[DFT (LDA)] Co7Al (Fm-3m), -1.5% [001] uniaxial strain: net spin moment = 1.16 μ_B/atom
[optPBE-vdW] ZnAs2 (P-3m1) (remark: doubtful): density of states N(E) averaged over approximately E_F ± 0.4 eV = 0.400 states/eV per atom
[SG4] Rb2KTeH (P4/mmm), +2% [100] uniaxial strain: V/N = 33.5 Å^3/atom
[PBEsol+SOC] MoVTe4 (P-6m2): net spin moment = 0.15 μ_B/atom
[DFT-r2SCAN] AgAlTe2 (P-4m2): hole effective mass m_h* harmonically averaged over directions = 0.292 m_e
[DD-r2SCANH] Au2Al2STeSe2 (C2): calculated band gap = 2.25 eV
[MACE-MPA-0 (machine-learned potential)] Sc3CoIn2 (P4/mmm): formation energy from the elements = -0.42 eV per atom
[vdW-DF3-opt1] ZnHgSe2 (Cm): formation energy referenced to the P63mc phases of ZnSe and HgSe = 21.05 meV/atom